DFT results

compound, space group, case, method, remark, result
PtMgSr, "Pnma, orthorhombic", "r²SCAN meta-GGA geometry, axes labelled c, a, b from longest to shortest", r2SCAN + spin-orbit coupling + Boltzmann transport with a constant relaxation time, the same calculation in r2SCAN missed its lab check on Hall coefficients for a constant mean free path; the mean Hall coefficient's sign depends on the scattering that is assumed, "ordinary R_H (B ∥ a, B → 0, 295 K) -0.188 ×10⁻¹⁰ m³/C; ordinary low-field Hall coefficient R_H for B ∥ b at 295 K (negative for electrons) 7.57 ×10⁻¹⁰ m³/C; weak-field ordinary Hall constant at 295 K for a c-axis field (positive if hole-like) 2.07 ×10⁻¹⁰ m³/C; ordinary R_H at 295 K (low-field limit, directional average, negative if electron-like) 3.15 ×10⁻¹⁰ m³/C"
wurtzite AlN, P63mc, "Cr migration by the interstitial mechanism, path: the lowest for long-range travel within one plane, charge 0", PBEsol, a change of spin could lower the barrier; the supercell may bias an open shell's anisotropy; not checked against measurements, "lowest principal value of the migration dipole tensor, P_saddle − ⟨P_ground⟩ with the ground state averaged over its orientations (positive when it dilates the lattice) 2.7 eV; intermediate principal value of the saddle-point elastic dipole tensor relative to the orientation-averaged ground state (positive = expansive) 5.9 eV; largest principal value of the saddle-point elastic dipole tensor relative to the orientationally averaged ground-state dipole tensor (positive for lattice expansion) 24.5 eV"
the gas-phase dissociative ionization e⁻ + Mo(CO)4(N2) → Mo(CO)4 + N2⁺ + 2 e⁻, -, -, ωB97M-V//ωB97X-D3(BJ), not checked against measurements, thermodynamic threshold (T = 0 K) 16.70 eV
Ni(CO)₃* → Ni(CO)₂* + CO* on Ni/Si-terminated NiSi(111), -, -, rev-vdW-DF2, -, "Ni-C bond length in the transition state (breaking bond) 2.20 Å; transition-state imaginary-mode wavenumber with immobile slab atoms, sign dropped 61 cm-1; transition-state net Bader charge of the adsorbate -0.80 e; zero-point vibrational energy correction to the forward reaction barrier -0.01 eV"
alpha-Al2O3, R-3c, "C on Al's site next to Zn on Al's site, charge 0, C1 symmetry, local vibrational mode: the 3rd highest of 3, mostly of atoms other than the defect's C", HSE06 at r2SCAN's lattice, "its lab check passed, but had no case like this", harm. freq. 1082 cm-1
amorphous InGaZnO4 (cooled at 3 K/ps), -, "Ga atom (bonded to 4 O at 1.85 to 1.93 Å), defect-free, quenched sample 2", HSE06 on r2SCAN geometries, such values missed their lab check; a learned potential made the glass, quadrupole interaction constant C_Q of the ⁷¹Ga nucleus 34.2 MHz
vapor-phase conversion of IrH(CO)₄ and SiH₂Cl₂ into IrCl(CO)₄ and SiH₃Cl by exchange of ligands, -, -, PBE0-D3(BJ)//ωB97X-D3(BJ), "not checked against measurements; part of the path wasn't followed, so the barrier may be higher", enthalpy of the singlet transition state relative to the separated reactants at 298 K 171.9 kJ mol⁻¹
"Ge-terminated Si(001)-(2×1), clean apart from the reaction site, with Ge as the top atomic layer", -, "reaction GeH3* → GeH2* + H* (decomposition of an adsorbed fragment; the group's H moves to a surface Ge atom that is three or more bonds from its site, and its Ge atom bonds to a surface Ge atom that is two bonds from its site) at the two atoms of one dimer (Ge-GeH3 and Ge-H), 2.36 nm² supercell", transition-state theory on rev-vdW-DF2//r2SCAN+rVV10, "r2SCAN+rVV10 missed its lab check on barriers; a state with two lone dangling bonds may have a lower, spin-polarized form", log10 of k in 1/s for the activated step at a temperature of 400 °C 4.6; log10 of k in 1/s for the activated step at a temperature of 600 °C 6.3; log10 of k in 1/s for the activated step at a temperature of 800 °C 7.4; log10 of k in 1/s for the activated step at a temperature of 1000 °C 8.2
single Mn atom on freestanding 1T-PtS₂ monolayer with one S vacancy in the top S layer, -, -, RPBE on r2SCAN+rVV10 geometries, the same calculation in r2SCAN+rVV10 missed its lab check, E_TS − E_free atom for penetration through the sheet -1.21 eV; energy at the through-sheet saddle point with respect to an adatom on the defect-free sheet 1.06 eV
monolayer GaSe-type AlS on a polar monolayer of CuInP2S6, -, "√3×√3 on 1×1 cells, rotated by 30°, the polar layer strained to fit, as the polar layer's dipole switches from away from GaSe-type AlS to toward it", r2SCAN+rVV10, not checked against measurements, energy change ΔE -1.74 meV/Å²; change in electrostatic potential difference (top vacuum minus bottom vacuum) 1.056 V; change in the conduction band offset (GaSe-type AlS's edge minus the polar layer's) -0.628 eV; change in the mean electrostatic potential at GaSe-type AlS's atoms relative to the polar layer's 0.572 V
"single oxygen vacancy flanked by 2 N that substitute for 2 O, near the interface of amorphous Al₂O₃ on amorphous InGaZnO₄", -, 5.1 Å from interface 1 on the amorphous Al₂O₃ side, r2SCAN, one site in one model; shallow levels aren't counted; the defect moves or rebonds away from this site; includes a wider rearrangement of the stack, stable charge state at the VBM of amorphous InGaZnO₄ 3 e; equilibrium charge state at E_F = E_C in a-InGaZnO₄ 0.00 e
reaction Ir(C2H4)(Cp)* → Ir(Cp)* + C2H4* on Al/Ir-terminated IrAl(110), -, -, r2SCAN+rVV10//rev-vdW-DF2, the same calculation in rev-vdW-DF2 missed its lab check, forward activation barrier from the adsorbed reactant 1.39 eV
gas-phase reaction Be(NEt2)2 → BeH(NEt2) + EtN=CHMe, -, -, r2SCAN-D4//PBE0-D3(BJ), not checked against measurements; the saddle lies below the separated products, one-step activation enthalpy at 298 K 147.8 kJ mol⁻¹
intermediate in the aqueous oxidation of the Si-Si bond of SiH2(OH)-Si(SiH3)3 (a cluster model of silicon) by HO2⁻, -, "3 further explicit waters, etchant at 1 mol/L, multistep oxidation; at this point: adduct", B3LYP-D4/C-PCM, -, Si–Si distance to the leaving group 2.386 Å
gas-phase electron-impact dissociative ionization ICN + e⁻ → I⁺ + CN + 2e⁻, -, parent molecule: cyanogen iodide, PBE0-D3(BJ)//ωB97X-D3(BJ), -, thermodynamic threshold (T = 0 K) 13.85 eV
amorphous phase of In-Ga-Zn-O with 1:1:2 cation stoichiometry, -, "Ga atom (bonded to 4 O; 3.81 Å from the defect) at interstitial H (charge +1; as a hydroxyl; nearest metals Zn at 2.5 Å, Zn at 2.6 Å, In at 2.7 Å, In at 2.8 Å and Ga at 2.9 Å)", r2SCAN, such values missed their lab check; a learned potential made the glass; includes a lasting rearrangement of the glass, quadrupole interaction constant C_Q of the ⁷¹Ga nucleus 12.8 MHz; electric field gradient asymmetry parameter 0.57
amorphous HfO₂ surface bearing 6.7 OH groups per nm², -, "reaction OH* + EtSH → SEt* + H2O (EtSH = ethanethiol), cell footprint 1.19 nm², gas pressure set to 10 Pa", transition-state theory on r2SCAN+rVV10, not checked against measurements; one patch of a glass that a learned potential made, Arrhenius activation energy for product desorption into the gas phase at 250 °C 0.87 eV; log10 of the pre-exponential of the product desorption step in s⁻¹ at 250 °C 16.3; log10 of the desorption rate constant of the gaseous product in s⁻¹ at 250 °C 8.0
rutile tin dioxide, -, "Al substitutional on Sn (Al_{Sn}), charge 0, spin 1/2, about C2v symmetry, nucleus: Al with 6 O at 1.85 to 2.12 Å, part of the defect, 2.12 Å from the atom with the most spin", PBEsol on HSE06 geometries, -, quadrupole coupling constant C_Q(²⁷Al) -2.72 MHz; atomic spin population (Voronoi partitioning) -0.006 electrons
"SiOCH model surface of methylated a-SiO₂ (2.8 Si-CH₃/nm², 1.4 OH/nm²)", -, "reaction O-H* + HfCp(NMe2)3 → O-Hf(NMe2)3* + CpH (HfCp(NMe2)3 = (cyclopentadienyl)tris(dimethylamido)hafnium), cell footprint 1.45 nm², gas pressure set to 10 Pa", transition-state theory on rev-vdW-DF2//r2SCAN+rVV10, this method missed its lab check on sticking probabilities; one patch of a glass that a learned potential made; the slab may have a lower form; with estimated vibrations, log10 of the rate constant from the adsorbed state in s⁻¹ at 250 °C 2.3
oxygen vacancy with incorporated hydrogen near the interface between amorphous Al₂O₃ and the amorphous InGa₃Zn₂O₈ beneath it, -, 0.4 Å from interface 2 on the amorphous Al₂O₃ side, r2SCAN, one site in one model; includes a wider rearrangement of the stack; a lower structure may be missing; the passivant doesn't stay bonded at the defect; not checked against measurements, "energy required to remove the H atom to a free atom, with the Fermi level at the VBM of amorphous InGa₃Zn₂O₈ 4.38 eV; binding energy E_b referenced to an isolated H atom, positive for a bound state, for the Fermi level at the middle of the amorphous InGa₃Zn₂O₈ band gap 3.52 eV; hydrogen binding energy (positive when bound, relative to the free atom) for E_F at the bottom of the conduction band of amorphous InGa₃Zn₂O₈ 2.67 eV"
clean Ru(0001), -, "tetrakis(dimethylamido)hafnium adsorbed on a full inhibitor layer of iodoethane (bound by EtI → C2H4* + I* + ½ H2; 2.5 per nm²), surface cell area 1.57 nm²", optB88-vdW//r2SCAN+rVV10, not checked against measurements, non-dissociative adsorption energy (negative if bound) -1.08 eV
amorphous In-Zn oxide (In:Zn = 2:1), -, "In atom (with a share of the trapped electrons; neighbours O at 2.09, 2.20 and 2.33 Å; nearest metal In at 3.11 Å; 2.05 Å from the defect) at an O vacancy holding one H (charge -1; as H on metal; the missing O was bonded to 3 In; nearest metals In at 2.0 Å, In at 2.0 Å, In at 2.2 Å, In at 3.3 Å and In at 3.8 Å)", r2SCAN, "not checked against measurements; a learned potential made the glass; the structure isn't a minimum in HSE06; it may ionize in a larger cell; metals trap two of the electrons, and in HSE06 such forms are almost never as stable as charge +1; includes a lasting rearrangement of the glass; without the cell's charged background, about 0.2 eV higher per unit of positive charge; with the core hole its sign may differ", In 1s XPS binding energy shift (initial-state approximation) referenced to the mean of all In sites in the defect-free film 0.32 eV; initial-state In 1s core-level shift (CLS) from the same atom's binding energy in the pristine structure 0.69 eV
polar orthorhombic Hf₀.₅Zr₀.₅O₂ with both Ge substitution (6.25% of cation sites) and uncompensated O-site vacancies (3.12% of O sites), -, "0 GPa, Hf₁₅Zr₁₅Ge₂O₆₂ quasirandom supercell, single configuration", LDA, not checked against measurements, unit-cell parameter a 5.206 Å; b-axis lattice parameter 4.983 Å; lattice parameter c 5.035 Å
electron-impact cracking of TaHCl₄ gas to TaHCl₃⁺ + Cl + 2e⁻, -, -, PBE0-D3(BJ)//ωB97X-D3(BJ), not checked against measurements, thermodynamic threshold (T = 0 K) 11.35 eV
substitutional Ge at the B site with an adjacent H adatom in a freestanding h-BN monolayer, -, -, r2SCAN+rVV10 + spin-orbit coupling, the conduction band edge is a weakly bound state; such values missed their lab check, (+/0) defect level below the bottom of the conduction band 6.15 eV; (0/−) defect level below the bottom of the conduction band 0.07 eV
"Zn₀.₆₇Mg₀.₃₃O (wurtzite), Zr content 2.08% of cation sites, compensating cation vacancies 2.08% of cation sites", -, "zero pressure, one Zn₃₀Mg₁₆ZrO₄₈ SQS, single-domain state", r2SCAN, not checked against measurements, elastic stiffness C11 196 GPa; elastic stiffness C12 116 GPa; elastic stiffness C13 101 GPa; elastic stiffness C33 146 GPa; elastic stiffness C44 44 GPa
"electron-induced cleavage of a free Mn(OH)₂ molecule into neutral Mn(OH), the OH⁺ fragment ion and 2 outgoing electrons", -, -, PBE0-D3(BJ)//ωB97X-D3(BJ), not checked against measurements, thermodynamic threshold (T = 0 K) 17.20 eV
the aqueous equilibrium [Al(H2O)6]³⁺ + C2H6O7P2²⁻ ⇌ [Al(C2H6O7P2)(H2O)5]⁺ + H2O, -, "ligand, in any protonation state: 1-hydroxyethane-1,1-diphosphonate", ωB97M-V/SMD//B3LYP-D4 with no outer waters, this method missed its lab check; the method's mean absolute error on like measurements is 8.1 log units, log10 of the stability constant at 25 °C 21.1; standard Gibbs free energy of reaction at 25 °C -120.2 kJ mol⁻¹
amorphous phase of In-Ga-Zn-O with 1:4:1 cation stoichiometry, -, "Ga atom (neighbours O at 1.90, 1.90, 1.94, 1.95 and 1.95 Å; nearest metal Ga at 2.89 Å; 4.53 Å from the defect) at an O vacancy (charge +1; the missing O was bonded to 1 In, 2 Ga and 1 Zn; nearest metals Ga at 1.7 Å, Zn at 2.0 Å, Ga at 2.3 Å, In at 2.4 Å and Ga at 3.5 Å)", r2SCAN, a learned potential made the glass; this form is never the stable one in HSE06, s-like net spin within the atom's PAW radius 0.003 electrons; spin-up minus spin-down p occupancy of the atom's PAW sphere 0.003 electrons; d component of the site-projected spin magnetisation (PAW sphere) 0.001 electrons
bond scission of adsorbed SiCl₄ that gives SiCl₃* and Cl* on iridium (111), -, -, RPBE//rev-vdW-DF2, not checked against measurements, reaction energy with each species adsorbed separately -0.87 eV
gas-phase dissociative ionization e⁻ + GaH(NEtMe) → Ga(NEtMe)⁺ + H + 2 e⁻, -, -, ωB97M-V//ωB97X-D3(BJ), not checked against measurements, thermodynamic threshold (T = 0 K) 8.55 eV
"SiCl2 adsorbed on Si(100)-(2×1), with one Cl on each dimer atom", -, "coverage 0.85 per nm², intact", rev-vdW-DF2//r2SCAN+rVV10, "not checked against measurements; at best metastable, as a reacted form is lower in r2SCAN+rVV10", "energy of adsorption, negative when adsorption is favorable -0.25 eV"